{"compound": "Ge5Si5C2", "space_group": "P1, no. 1", "system": "neutral Li interstitial (Li_i), 48-atom cell", "method": "HISS", "density of states within about 0.4 eV of the Fermi level [states/eV per atom]": 0.082}
{"compound": "SnGe2SiSe4S4", "space_group": "P2, no. 3", "method": "r2SCAN", "mean electron effective mass [m_e]": 0.67}